First-principles data

Calculations on the (100) facet of Cs12Li5AuTa6O24 (Cm, #8) with r2SCAN (remark: may be polar) yield a surface energy of 0.3 J/m2.
Calculations on MgHg2ZnSe4 (I-42m, #121) with r2SCAN yield a density of 6.23 g/cm³, an energy above competing phases of 19 meV/atom and a cohesive energy of 2.47 eV/atom.